Calculated properties

- orthorhombic Mg10AlAs (magnesium aluminum arsenide) [Amm2]: MACE-MPA-0 (machine-learned potential) shear modulus (VRH average) 10.06 GPa, E_VRH 28.02 GPa
- ordered InSe0.75S0.25, 2D sheet, under an in-plane biaxial strain of +0.8%: HSE06@PBE calculated energy gap 2.1 eV
- trigonal ordered In0.5Ga0.5Sb [P3m1]: PET-OMAD-S (machine-learned potential) lowest Γ-point phonon frequency excluding acoustic modes (imaginary reported as negative) 34.00 cm⁻¹
- monoclinic B2NP [Cm], +1.2% strain applied along the [001] axis: PBE+D3 strain energy per atom 1.775 meV per atom, σ (uniaxial, tension positive) 4.792 GPa
- tetragonal ScCu2PS2 [I4/mmm], -3% strain applied along the [100] axis: PET-OMAD-S (machine-learned potential) strain energy per atom 4.854 meV per atom, σ (uniaxial, tension positive) -2.886 GPa
- monoclinic CoCrGe2 (cobalt chromium germanide) [P2_1], -2% strain applied along the [001] axis: vdW-DF2 magnetization M 0.3 Bohr magnetons per atom
- trigonal Bi6TeSe5 [P3m1], (0001)-plane biaxial strain: +2%, cell clamped out of plane: GFN1-xTB (tight binding) strain energy per atom 8.484 meV per atom, average of the two in-plane principal stresses (tension taken as positive) 2.270 GPa
- CoAuSn2 [P-3m1]: MACE-MPA-0 (machine-learned potential) shear modulus (VRH average) 39.01 GPa, E_VRH 103.3 GPa, C11 144.9 GPa, C12 75.09 GPa, C13 63.76 GPa, C33 189.8 GPa